When a tetragonal RhCu₂In(100) slab [No. 119] (5.8 Å thick film) is calculated with GAM, the density of states within about 0.2 eV of the Fermi level is 0.362 states/eV per atom.